MnFeRhCl6 (Pnn2) by r2SCAN+rVV10 -> magnetic moment 0.9 μB/atom
TlFe(CO3)2 (R-3) by r2SCANh -> magnetic moment 0.0 μB/atom
SrHgO2 (C2/c) by DFT-r2SCAN -> magnetic moment 0.0 μB/atom
AgAlS2 (Cmmm) by DFT-HSE06 -> magnetic moment 0.0 μB/atom
norrishite (KLiMn2Si4O12) by r2SCAN+U -> magnetic moment 0.0 μB/atom
strontium zinc oxide (SrZnO2) (I-42d) by DFT-r2SCAN -> magnetic moment 0.0 μB/atom
Co2Be2Si (I4/mmm) by DFT-r2SCAN -> magnetic moment 0.0 μB/atom
Cs2PoCl6 (P6_3mc) by r2SCAN+rVV10 -> magnetic moment 0.0 μB/atom